First-principles data

CrRu5(010) surface in #8, 5.3 Å thin film by hybrid DFT (HSE06) (remark: doubtful: it includes the strain energy of another functional's geometry) -> surface energy γ 3.47 J m-2
ThCd2 in P6/mmm, (10-11) surface, 13.3 Å film by mBEEF (remark: doubtful: it includes the strain energy of another functional's geometry) -> surface energy γ 0.90 J m-2